| crystal | symmetry | theory | onset of direct absorption at 1 per μm [eV] | theoretical onset above band gap [eV] | onset of direct absorption at 10 per μm [eV] | direct absorption at 589 nm [per μm] | efficiency of an ideal solar cell 0.5 μm thick by direct absorption [%] |
|---|---|---|---|---|---|---|---|
| K2Ag2NiCl6 | C2/m | r2SCAN+U+rVV10 shifted to the HSE06 gap | 3.86 | 0.13 | 5.76 | 0.00 | 0.2 |